{"formula": "CaCN2", "sg": "Pnma, #62", "xc": "hybrid DFT (HSE06)", "calculated band gap Eg [eV]": 5.4}
{"formula": "EuSi2O2N2", "sg": "P1, #1", "xc": "DFT (r2SCAN)", "K0 [GPa]": 117}
{"formula": "V2Mn", "sg": "Cmcm, #63", "xc": "DFT (r2SCAN)", "L* (CIELAB colour)": 80, "a* (CIELAB colour)": 1, "b*": 2, "C* value in CIELAB color space": 2}
{"formula": "Ru6GaAl5", "sg": "Immm", "xc": "DFT (r2SCAN)", "plasma energy ħω_p [eV]": 6.73, "root mean square (RMS) electron velocity on the Fermi surface [×10⁵ m/s]": 5.41, "product of electrical resistivity ρ and carrier mean free path λ [×10⁻¹⁶ Ω m²]": 6.57, "lowest free-carrier plasma energy [eV]": 6.51, "largest principal value of ωp [eV]": 7.02, "resistivity scaling figure of merit ρλ for the best axis [×10⁻¹⁶ Ω m²]": 6.24}
{"formula": "Bi2FeSnO6", "sg": "P21/c, #14", "xc": "r2SCAN+U", "average Bader volume per Bi atom [Å³]": 17.0, "average Bader volume per Fe atom [Å³]": 9.7, "average Bader volume per Sn atom [Å³]": 9.8, "average Bader volume per O atom [Å³]": 12.8}
{"formula": "Ba5Ag2AuO", "sg": "Cmc21", "xc": "DFT (r2SCAN)", "PDOS(EF) of barium 5d orbitals per eV per atom of Ba": 0.74, "PDOS(EF) of silver 4d orbitals per eV per atom of Ag": 0.016, "PDOS(EF) of gold 5d orbitals per eV per atom of Au": 0.018, "PDOS(EF) of oxygen 2p orbitals per eV per atom of O": 0.069}
{"formula": "Ba2Cu2ZrS5", "sg": "C2/m, #12", "xc": "DFT (r2SCAN)", "effective mass of electrons [m_0]": 0.64}
{"formula": "Rh2IrAu", "sg": "P4/mmm, #123", "xc": "DFT (r2SCAN)", "PDOS(EF) of rhodium 4d orbitals per eV per atom of Rh": 0.91, "PDOS(EF) of iridium 5d orbitals per eV per atom of Ir": 1.06, "PDOS(EF) of gold 5d orbitals per eV per atom of Au": 0.21}